According to AM05, a Ta_{Mo} center in wolframite-type magnesium molybdate (P2/c) (substitution level 1/4) (remark: doubtful: it includes the strain energy of another functional's geometry) has a substitution energy of -0.8 eV. At the r2SCAN meta-GGA level, a La_{Sr} center in Sr2Au4Ge3Sb (C222) (substitution level 1/6) shows a substitution energy of -0.6 eV. At the HSE06 hybrid DFT level, a Ge_{Ga} center (12-fold site) in YCu4Ga6 (P-6m2) (substitution level 1/18) shows a substitution energy of 0.6 eV. According to rev-vdW-DF2, a Re_{Ti} center in Ti3Se4 (P6_3/m) (substitution level 1/12) (remark: doubtful: it includes the strain energy of another functional's geometry) has a substitution energy of 3.1 eV. According to DFT-LDA, an In_{Si} center (next to 4 Ir and 1 Si) in La2Ir3RhSi4 (C222) (substitution level 1/12) (remark: doubtful: it includes the strain energy of another functional's geometry) has a substitution energy of 1.9 eV. At the DFT (PBEsol) level, a Cl_{F} center (site 3 of 4) in Ba2WO3F4 (Cc) (substitution level 1/16) (remark: doubtful: the cell isn't fully relaxed) shows a substitution energy of 2.2 eV. At the rev-vdW-DF2 level, a Pb_{Zr} center (site 1 of 3) in Zr5P2Se4 (C2/m) (substitution level 1/15) (remark: doubtful: it includes the strain energy of another functional's geometry) shows a substitution energy of 3.3 eV. At the HSE06 hybrid DFT level, an O_{Cl} center in cubic perovskite thallium manganese chloride (substitution level 1/18) shows a substitution energy of 1.3 eV. According to DFT (PBEsol), a Li_{Ag} center in Ti2Ag (I4/mmm) (substitution level 1/9) has a substitution energy of 0.5 eV. At the DFT (PBEsol) level, Sc substituting for Ta (next to 2 Ag, 7 Al, 3 Cu and 4 Ta) in Ta2AgCuAl2 (Pm) (1 in 12) shows a substitution energy of -0.1 eV. At the HSE06 hybrid DFT level, a Hf_{Ca} center (site 2 of 3) in ordered Sr0.375Ca0.625 (Cmmm) (substitution level 1/20) (remark: doubtful: it includes the strain energy of another functional's geometry) shows a substitution energy of 2.8 eV. According to r2SCAN+rVV10, a Ga_{In} center (site 2 of 3) in In3P2As (P-4m2) (substitution level 1/24) has a substitution energy of -0.1 eV. According to DFT-LDA, an O_{N} center (site 2 of 2) in Ta2WCN2 (P1) (substitution level 1/12) (remark: doubtful: it includes the strain energy of another functional's geometry) has a substitution energy of -0.4 eV. At the MACE-MPA-0 (machine-learned potential) level, C substituting for B in Hf2Ru6B (Fm-3m) (1 in 4) shows a substitution energy of 0.4 eV. At the OFR2 level, an Al_{In} center (site 1 of 2) in YZnIn6 (P4/mmm) (substitution level 1/24) (remark: doubtful: it includes the strain energy of another functional's geometry) shows a substitution energy of 0.3 eV. According to MACE-MPA-0 (machine-learned potential), a Ga_{As} center (6-fold site) in α-arsenic telluride (C2/m) (substitution level 1/12) (remark: doubtful: it includes the strain energy of another functional's geometry) has a substitution energy of -0.4 eV.